{"formula": "orthorhombic Pd3Pt3Sn2", "sg": "Pmmm", "xc": "DFT-r2SCAN", "5p orbital population per Sn atom (occupied states)": 2.4, "occupied Sn 5p band center relative to the Fermi level [eV]": -4.85}
{"formula": "trigonal RbLiRuF6", "sg": "P312", "xc": "DFT-HSE06", "calculated Eg (direct) [eV]": 2.56}
{"formula": "orthorhombic Ti3VC3", "sg": "Cmcm", "xc": "DFT-r2SCAN", "density of states at the Fermi energy [per eV per atom]": 0.27}
{"formula": "Sc4Pt3In", "sg": "P4/mmm", "xc": "DFT-r2SCAN", "remark": "metallic, and in good metals electrons carry most of the heat", "Pugh's ratio B/G": 3.01, "longitudinal sound velocity vL [km/s]": 4.32, "transverse sound velocity [km/s]": 2.07, "average sound speed v_avg [km/s]": 2.33, "characteristic Debye temperature Θ [K]": 261, "amorphous limit of the lattice thermal conductivity [W/(m·K)]": 0.67}